Compound; Symmetry; System; Method; Remark; Result
Au9Li2Cu; Cmmm; -; r²SCAN+rVV10; -; D(E) averaged from about 0.4 eV below to about 0.4 eV above E_F 0.258 states/eV per atom
C14H8AuAs6O2; P-1; at 3 GPa; DFT-LDA; -; D(E) averaged from about 0.4 eV below to about 0.4 eV above E_F 0.121 states/eV per atom
Cs2KVBr6; Fm-3m; ferromagnetic; PBEsol+SOC; doubtful: the average over energy may be far from the value at the Fermi level itself, and can even change the other way; D(E) averaged from about 0.4 eV below to about 0.4 eV above E_F 0.412 states/eV per atom
CaV2O4; Pnma; -; DFT (PBEsol); doubtful: the average over energy may be far from the value at the Fermi level itself, and can even change the other way; D(E) averaged from about 0.4 eV below to about 0.4 eV above E_F 0.557 states/eV per atom
LiNi2; Pnma; same cell size and shape as MgNi2; HSE06 hybrid DFT; -; "D(E) averaged from about 0.4 eV below to about 0.4 eV above E_F 0.307 states/eV per atom; spin polarization near the Fermi level -24.50 %; maximum spin magnetic moment on a single atom 0.828 μ_B"
MgVN2; R-3m; ferromagnetic; DFT (PBEsol); -; "D(E) averaged from about 0.4 eV below to about 0.4 eV above E_F 0.470 states/eV per atom; spin polarization near the Fermi level 6.97 %; G_VRH 168.9 GPa; modulus of elasticity (Hill average) 406.0 GPa; elastic tensor component C11 467.6 GPa; elastic tensor component C12 85.69 GPa"
ZrTaTi2V2Ru2; P-4m2; -; MS-PBEl; -; "D(E) averaged from about 0.4 eV below to about 0.4 eV above E_F 0.793 states/eV per atom; maximum spin magnetic moment on a single atom 1.842 μ_B"
Cr2Au5Si; Pbam; -; HSE06 hybrid DFT; not the ground state; "D(E) averaged from about 0.4 eV below to about 0.4 eV above E_F 0.282 states/eV per atom; spin polarization near the Fermi level 8.31 %; maximum spin magnetic moment on a single atom 3.874 μ_B"